Within r²SCAN, MoFePt₄ [C2/m, #12] is found to have an occupation n_4d per Mo atom of 5.2, an E_F-referenced center of mass of the occupied Mo 4d partial DOS of -3.13 eV, an occupation n_3d per Fe atom of 6.4, an E_F-referenced center of mass of the occupied Fe 3d partial DOS of -3.61 eV, an occupation n_5d per Pt atom of 8.9 and an E_F-referenced center of mass of the occupied Pt 5d partial DOS of -3.78 eV.

3R-molybdenum ditelluride was studied in r2SCAN+rVV10, where its occupation n_4d per Mo atom equals 5.4, its centroid of the occupied Mo 4d PDOS (E_VBM = 0) equals -2.32 eV, its occupation n_5s per Te atom equals 1.8, its centroid of the occupied Te 5s PDOS (E_VBM = 0) equals -11.35 eV, its occupation n_5p per Te atom equals 4.1 and its centroid of the occupied Te 5p PDOS (E_VBM = 0) equals -3.09 eV.

Within r²SCAN, Sr₇H₁₂At₂ [P-6, #174] is found to have a hole effective mass in the ab plane of 5.8 m_0 and a hole effective mass along c of 0.90 m_0.

Mg2Pd5Au [I4/mmm] was studied in r²SCAN, where its spectral reflectance R(λ) at 450 nm equals 59 %, its spectral reflectance R(λ) at 550 nm equals 55 %, its spectral reflectance R(λ) at 633 nm equals 57 % and its spectral reflectance R(λ) at 650 nm equals 57 %.

Cs3ReF8 [P63mc] was studied in r²SCAN, where its occupation n_5p per Cs atom equals 5.9, its centroid of the occupied Cs 5p PDOS (E_VBM = 0) equals -6.76 eV, its occupation n_5d per Re atom equals 4.0, its centroid of the occupied Re 5d PDOS (E_VBM = 0) equals -4.82 eV, its occupation n_2p per F atom equals 5.6 and its centroid of the occupied F 2p PDOS (E_VBM = 0) equals -4.31 eV.

Within r2SCAN with spin–orbit coupling, C₉H₁₈ClNO₂ [P2₁, #4] is found to have an energy separation of the spin-split valence bands of 9 meV and a conduction band spin-splitting energy of 0.00 meV.

chromium(II) diphosphate (Cr₂P₂O₇) [C2/m, #12] was studied in r2SCAN+U, where its electron density-of-states effective mass equals 3.9 m_0, its N_C (300 K) equals 2e+20 per cm³, its energy offset of the next same-spin conduction band equals 0.00 eV, its effective mass of holes equals 3.9 m_0, its density of states effective mass of holes equals 5.3 m_0 and its effective density of states at the valence band edge at 300 K equals 3.1e+20 per cm³.

Within r²SCAN, Ir₂NiGe [Fmmm, #69] is found to have a worst-axis ρ_0λ of 35.2 ×10⁻¹⁶ Ω m².